First-principles data

* Mg2Be3S2Se3 (space group R3m): HSE06 calculated electronic band gap 3.2 eV
* Hf2CaSrO6 (space group Pmc2_1, No. 26): r2SCAN volume per atom 13 A^3/atom
* FeCuN (space group P4/nmm), at 8 GPa: HSE06 near-Fermi-level density of states (DOS, window half-width ≈ 0.2 eV) 0.259 states/eV per atom, degree of spin polarisation around EF -19.33 %, highest spin magnetic moment among all atomic sites 3.718 μB
* Ge3InGaTe6 (space group R3m, No. 160), constrained to the Ge3BiGaTe6 lattice: r²SCAN+SOC near-Fermi-level density of states (DOS, window half-width ≈ 0.4 eV) 0.261 states/eV per atom
* Ga4Mg2Ca (space group I4/mmm, No. 139): r2SCAN calculated electronic band gap 0.0 eV
* CsNS3 (space group R3m, No. 160), constrained to the FrNS3 lattice: PET-MAD-S 1.6 (machine-learned potential) (remark: without LO-TO splitting) highest phonon wavenumber at q = 0 (without LO–TO splitting) 846 cm^-1
* Nb5Sn (space group Cmmm): PBEsol (remark: without LO-TO splitting) highest phonon wavenumber at q = 0 (without LO–TO splitting) 251 cm^-1
* ZrTiSnS6 (space group P3m1): r²SCAN+rVV10 mh* (harmonic average over directions) 0.909 m_e
* NbV3C4 (space group Pm-3m): PET-OMAD-S (machine-learned potential) (remark: without LO-TO splitting) highest phonon wavenumber at q = 0 (without LO–TO splitting) 740 cm^-1
* Sn8RhRu3 (space group P422, No. 89), (100) plane strained biaxially by +1%: AM05 near-Fermi-level density of states (DOS, window half-width ≈ 0.4 eV) 0.574 states/eV per atom
* CuRh2Hf3 (space group P4/mmm, No. 123), constrained to the Hf3Co2Cu lattice: SevenNet-l3i5 (machine-learned potential) (remark: without LO-TO splitting) highest phonon wavenumber at q = 0 (without LO–TO splitting) 166 cm^-1
* α-GeTe (space group R3m, No. 160), uniaxially strained by +1% along [1-100]: HSE06 unit cell dimension a 4.207 Å, cell length c 10.90 Å, theoretical density 6.007 g/cm^3, ⟨dNN⟩ 2.813 Å, min. Te–1NN distance 2.813 Å, largest Te–ligand distance in the first coordination shell 3.270 Å; vs expt.: unstrained GeTe (rhombohedral, R3m): a = 4.164, c = 10.69 Å (298 K, hexagonal axes), density = 6.19 g/cm³
* Cu2TeCl6 (space group R-3, No. 148): r²SCAN+D3(BJ) unit cell dimension a 6.425 Å, cell length c 17.91 Å, theoretical density 3.637 g/cm^3, ⟨dNN⟩ 2.252 Å
* Nb3WB4 (space group Cm): HSE06 lowest zone-center optical phonon frequency (negative if imaginary) 184.9 cm^-1
* Cd5NiO6 (space group C2/m): r2SCAN ΔEf -1.2 eV per atom
* AlIn2La (space group P4/mmm, No. 123): HSE12s lowest zone-center optical phonon frequency (negative if imaginary) 75.69 cm^-1
* LiAgCl2 (space group P-4m2): PBEsol mh* (harmonic average over directions) 1.558 m_e, polycrystalline shear modulus in the Voigt-Reuss-Hill approximation 4.82 GPa, Young's modulus (Voigt–Reuss–Hill average) 13.72 GPa, C11 36.85 GPa, C12 24.24 GPa
* Zr3N2 (space group R-3m, No. 166), uniaxially strained by -1.2% along [1-100]: r2SCAN unit cell dimension a 3.238 Å, cell length c 23.73 Å, theoretical density 6.925 g/cm^3, ⟨dNN⟩ 2.280 Å, min. N–1NN distance 2.277 Å, largest N–ligand distance in the first coordination shell 2.310 Å
* Nb2Hf2GeSi (space group P4mm): r2SCAN (remark: without LO-TO splitting) highest phonon wavenumber at q = 0 (without LO–TO splitting) 372 cm^-1
* AgLaOSe (space group P4/nmm, No. 129): PBEsol+D3 ΔEf -2.1 eV per atom
* SnSi7 (space group Pmm2, No. 25), constrained to the GeSi7 lattice: M11 calculated min. direct gap 4.994 eV
* NbN (space group Pm-3m, No. 221), constrained to the NbO lattice: r2SCAN ⟨dNN⟩ 2.109 Å, average nearest-neighbor distance at the 4-coordinate N site 2.109 Å
* Rb2LiYF6 (space group Fm-3m): HSE12 calculated min. direct gap 9.967 eV
* BaKSeBr (space group P4/mmm, No. 123): PBEsol polycrystalline shear modulus in the Voigt-Reuss-Hill approximation 15.36 GPa, Young's modulus (Voigt–Reuss–Hill average) 38.98 GPa, C11 52.99 GPa, C12 29.48 GPa, C13 7.78 GPa
* L12 Ni3Ge (space group Pm-3m), -0.8% uniaxial strain along [111]: HSE06 (remark: without LO-TO splitting) highest phonon wavenumber at q = 0 (without LO–TO splitting) 302 cm^-1
* MoCoAl5 (space group P4/mmm): r2SCAN near-Fermi-level density of states (DOS, window half-width ≈ 0.2 eV) 0.436 states/eV per atom, degree of spin polarisation around EF -1.14 %, highest spin magnetic moment among all atomic sites 0.906 μB
* Al5P3As2 (space group R3m, No. 160), (0001) plane strained biaxially by -1.2%: r²SCAN-L volume per atom 21 A^3/atom
* Al5Sb3As2 (space group Cm): optB86b-vdW mh* (harmonic average over directions) 0.201 m_e
* AlKSiO4 (space group I-4, No. 82): HSE06 calculated min. direct gap 6.375 eV
* Al3AuRu2 (space group Cmmm, No. 65): vdW-DF-C09 ΔEf -0.6 eV per atom
* GaLi2 (space group Cmcm, No. 63), uniaxially strained by -2% along [010]: PBEsol lowest zone-center optical phonon frequency (negative if imaginary) 61.79 cm^-1
* double perovskite NbAlSr2O6: LDA volume per atom 11 A^3/atom